HSE predicts that interstitial O near SiO$_2$ on polar Al$_{0.25}$Ga$_{0.75}$N faces (0.4 Å into the amorphous SiO2 from interface 2, the N face, (000-1), of Al0.25Ga0.75N against SiO2, bonded to 1 N + 1 Si at charge +1, bonded to 1 Al + 1 Ga + 1 Si at charge -2) (remark: one site in one model; not converged with the cell's size; this method missed its lab check; includes rebonding) has a ΔQ (0/-2) of 22.4 amu^½ Å.
HSE predicts that interstitial Ga near the interface of amorphous SiO2 on amorphous InGaZnO4 (model 2) (0.9 Å into the amorphous InGaZnO4 from interface 2, bonded to 5 O at charge +3, bonded to 3 O + 1 Si at charge +1) (remark: one site in one model; a metastable level; includes a wider rearrangement of the stack; not converged with the cell's size; its depth differs with its charge; this method missed its lab check; includes rebonding) has a ΔQ (+2/+1) of 31.2 amu^½ Å.
r²SCAN gives Be on Zr's site in monoclinic ZrO2 (P21/c) (net spin 0 μB at charge 0 and 1 μB at charge -1, in a metastable form at charge 0) (remark: it has rearranged away from the named sites; the same atoms are lower as another defect; one charge is never the lowest (negative U)) a ΔQ (0/-1) of 4.10 amu^½ Å and a peak atomic displacement for the 0/-1 charge-state pair of 0.57 Å.
r²SCAN predicts that Al on Si's site next to Se on Si's site in diamond cubic Si (Fd-3m) (net spin 0 μB at charge +1 and 1 μB at charge 0) has a ΔQ (+1/0) of 0.83 amu^½ Å and a peak atomic displacement for the +1/0 charge-state pair of 0.07 Å.
HSE06+D3(BJ) predicts that the hydrogen interstitial (H_i) in the vicinity of the monolayer MoS$_2$/a-HfO$_2$ interface (4.3 Å into the amorphous HfO2 from interface 1, bonded to 1 Hf + 1 O at charge +1, bonded to 2 Hf at charge -1) (remark: one site in one model; one charge is only metastable; this method missed its lab check; includes rebonding) has a ΔQ (+1/0) of 5.0 amu^½ Å.
HSE predicts that interstitial H near the interface of pseudomorphic Ge on Si(001) (4.1 Å into the Si from interface 1, bonded to 2 Si at charge +1, bonded to 1 Si at charge -1) (remark: one site in one model; one charge is only metastable; this method missed its lab check; includes rebonding) has a ΔQ (0/-1) of 5.2 amu^½ Å.
HSE predicts that Ga on Hf's site near the interface of amorphous HfO2 on amorphous InGaZn4O7 (6.0 Å into the amorphous HfO2 from interface 2, at a site bonded to 6 O) (remark: one site in one model; one charge is only metastable; the glass itself may hold the carrier; involves a charge at which the stack's own anions bond to each other; not converged with the cell's size; this method missed its lab check; includes rebonding) has a ΔQ (+3/+2) of 11.6 amu^½ Å.
HSE gives substitutional Sc on the Ti site in anatase (TiO$_2$) (net spin 0 μB at charge +1 and 1 μB at charge 0) (remark: the same atoms are lower as another defect; the spin is unsure; may be a broken-symmetry spin state) a ΔQ (+1/0) of 2.51 amu^½ Å and a peak atomic displacement for the +1/0 charge-state pair of 0.21 Å.
r²SCAN gives H in an interstitial position in aluminum arsenide (AlAs) (net spin 0 μB at charge +1 and 1 μB at charge 0) (remark: one charge is never the lowest (negative U)) a ΔQ (+1/0) of 5.09 amu^½ Å and a peak atomic displacement for the +1/0 charge-state pair of 1.73 Å.
DD-r2SCAN predicts that Mg on Zn's site next to a vacancy of Zn in InGaZnO4 (P2/m) (with its cations ordered, net spin 1 μB at charge -1 and 0 μB at charge -2) (remark: one charge is never the lowest (negative U)) has a ΔQ (-1/-2) of 4.02 amu^½ Å and a peak atomic displacement for the -1/-2 charge-state pair of 0.28 Å.
HISS gives substitutional Hf on the Si site paired with O in an interstitial position in β-Si$_3$N$_4$ (P6$_3$/m) (net spin 0 μB at charge 0 and 1 μB at charge -1) (remark: one charge is never the lowest (negative U)) a ΔQ (0/-1) of 4.62 amu^½ Å and a peak atomic displacement for the 0/-1 charge-state pair of 0.72 Å.
HISS predicts that substitutional Al on the Ga site paired with substitutional P on the N site in gallium nitride (GaN) (net spin 1 μB at charge +1 and 0 μB at charge 0) (remark: the pair isn't bound at some charges) has a ΔQ (+1/0) of 1.41 amu^½ Å and a peak atomic displacement for the +1/0 charge-state pair of 0.10 Å.